Computed values

CaRh2GaGe (I4mm) was studied in MACE-MPA-0 (machine-learned potential), where its mean atomic volume equals 18.6 Å3/atom.
Within r2SCAN+D3(BJ), Hf3S2Se3Te (Cm) is found to have a mean atomic volume of 25.6 Å3/atom.
orthorhombic Mn-Zn-Ga compound MnZn4Ga8 (Immm, #71) was studied in DFT (r2SCAN), where its mean atomic volume equals 16.1 Å3/atom.
rhombohedral Co-Au-Sn compound CoAuSn6 (R-3, #148) was studied in DFT (PBEsol), where its mean atomic volume equals 23.5 Å3/atom.
Within PET-OMAD-S (machine-learned potential), hexagonal Y-Cu-Ga compound YCu3Ga2 (P63/mmc, #194) is found to have a mean atomic volume of 15.6 Å3/atom.
Na3BrI2 (Immm) was studied in MACE-MPA-0 (machine-learned potential), where its mean atomic volume equals 32.4 Å3/atom.
Within DFT (PBEsol), rhombohedral strontium calcium indium oxide Sr2CaIn4O9 (R32, #155) is found to have a mean atomic volume of 14.4 Å3/atom.
Within DFT (r2SCAN), hexagonal Ti-V compound TiV2 (P63/mmc, #194) is found to have a mean atomic volume of 14.7 Å3/atom.